First-principles data

Calculations on an In atom occupying a Si lattice site (next to 3 Ge, 2 Si and 5 W) in W3GeSi5 [Fmm2] (1 in every 15 substituted) with r2SCAN (remark: doubtful: it includes the strain energy of another functional's geometry) yield a substitution energy E_sub of 2.21 eV. With PBEsol, we obtain for Zn8S7Te [P3m1] a cell length a of 3.850 Å and a unit-cell parameter c of 25.22 Å.